{"compound": "Au2ZnGa2", "space_group": "P63/mmc", "system": "Cu substituting for Au, 1 in 12", "method": "HISS", "DOS within ~0.4 eV of EF [states/eV per atom]": 0.301}
{"compound": "Ru9Ir5", "space_group": "P3m1", "method": "PET-OMat-S (machine-learned potential)", "second-order elastic constant C44 [GPa]": 118.3, "Poisson's ratio (Voigt–Reuss–Hill average)": 0.284}
{"compound": "trigonal Cd2Hg3ZnSe6", "space_group": "P3m1, No. 156", "system": "neutral Hg vacancy (site 2 of 3), 36-atom cell", "method": "HSE06", "calculated largest gap near EF [eV]": 0.612, "calculated ε(lowest unoccupied) − ε(highest occupied) [eV]": 0.000, "largest atomic spin magnetic moment [μB]": 0.065}
{"compound": "rhombohedral Ba8Rh3Ag", "space_group": "R-3m, No. 166", "system": "neutral native Ba interstitial, 24-atom cell", "method": "HSE06", "DOS within ~0.4 eV of EF [states/eV per atom]": 0.575}
{"compound": "triclinic La3Au8In3", "space_group": "P-1, No. 2", "system": "neutral Au vacancy (5-fold site), 28-atom cell, from the pure elements", "method": "PBEsol", "energy of formation [eV]": 0.9}
{"compound": "rhombohedral Ba2LaTaO6", "space_group": "R-3, No. 148", "system": "N replacing O, 1 in 18", "method": "r2SCAN+D3(BJ)-ATM", "total spin magnetic moment of the cell [μB]": 1, "largest atomic spin magnetic moment [μB]": 0.688}
{"compound": "monoclinic LaAgSeTe", "space_group": "P2_1/c, No. 14", "system": "neutral antisite Te on the Se sublattice, 32-atom cell, from the pure elements", "method": "r2SCAN-L", "remark": "doubtful: it includes the strain energy of another functional's geometry", "energy of formation [eV]": 0.9}
{"compound": "tetragonal Ta4WCr", "space_group": "P4/mmm, No. 123", "method": "HSE06", "remark": "doubtful: it includes the strain energy of another functional's geometry", "ΔEf [eV/atom]": 0.1}
{"compound": "scheelite-type NdAsO4", "method": "PBEsol", "average volume per atom [Å3/atom]": 12}
{"compound": "trigonal GaAlAsSb", "space_group": "P3m1, No. 156", "system": "neutral Ga vacancy, 36-atom cell, from the pure elements", "method": "PET-OMat-S (machine-learned potential)", "energy of formation [eV]": 2.7}
{"compound": "TlSe-type In0.5Ga0.5Se", "method": "SCAN+rVV10", "remark": "doubtful: it includes the strain energy of another functional's geometry", "ΔEf [eV/atom]": -0.5}
{"compound": "ZnGa2Po2Te2", "space_group": "C2", "method": "v2-sregTM", "remark": "doubtful", "me* [m0]": 0.07}